{"formula": "ruthenium metal", "sg": "P6_3/mmc, no. 194", "case": "pair of substitutional titanium (replacing ruthenium) and interstitial oxygen atoms, supercell with 96 lattice sites", "xc": "RPBE on rescaled r2SCAN geometries", "remark": "not checked against measurements", "binding energy (most stable structure identified, positive for attraction and negative for repulsion) [eV]": 0.984}
{"formula": "molybdenum", "sg": "Im-3m, no. 229", "case": "F_Mo–N_i pair (with F off-center), 108-site supercell, F–N distance 2.66 Å, no shared host neighbors, F coordinated by 4 Mo and N by 5 Mo", "xc": "RPBE on rescaled r2SCAN geometries", "remark": "not checked against measurements; may include binding to the vacancy beside F; the interaction reaches far, so further shells and periodic images may matter", "pair binding energy (positive when binding is favorable) [eV]": 0.763}
{"formula": "rhodium metal", "sg": "Fm-3m, no. 225", "case": "interstitial-interstitial H–O complex, 3.26 Å pair in a 108-site cell, first shells of 6 Rh for H and 4 Rh for O, 1 host atom common to both", "xc": "RPBE on rescaled r2SCAN geometries", "remark": "not checked against measurements", "pair binding energy (positive when binding is favorable) [eV]": -0.026}
{"formula": "Cu", "sg": "Fm-3m", "case": "Ir-O pair (Ir on Cu's site and interstitial O), 108-site supercell", "xc": "RPBE on rescaled r2SCAN geometries", "remark": "not checked against measurements", "binding energy (most stable structure identified, positive for attraction and negative for repulsion) [eV]": 0.002}